First-principles data

Hf2ZrCr2N5 [I4/mmm] | WC | total magnetic moment per atom: 0.54 μ_B/atom
NiFe5O8 [F-43m, cubic] | DFT (PBE) | total magnetic moment per atom: 0.74 μ_B/atom